Simulation summary

r2SCAN+rVV10 gives one Cr atom on free-standing pristine monolayer h-BN (where it lands) a Q$_{B}$(Cr) of 0.10 e, a Hirshfeld spin moment of Cr of 5.64 μ_B, a M$_{tot}$ of 6 μ_B and a shortest Cr-N distance of 2.62 Å.
r2SCAN+rVV10 predicts that one Cr adatom on free-standing monolayer 1H-MoS$_{2}$ with three vacant S columns around one ring (where it lands) has a Q$_{B}$(Cr) of 0.61 e, a Hirshfeld spin moment of Cr of 3.69 μ_B, a M$_{tot}$ of 2 μ_B and a shortest Cr-Mo distance of 2.63 Å.
r2SCAN+rVV10 gives one chromium atom on an unsupported 1T-phase HfS$_{2}$ monolayer with one sulfur vacancy on the upper side (where it lands from below) a Q$_{B}$(Cr) of 0.34 e, a Hirshfeld spin moment of Cr of 4.36 μ_B, a M$_{tot}$ of 4 μ_B, a shortest Cr-S distance of 2.53 Å and a shortest Cr-Hf distance of 2.91 Å.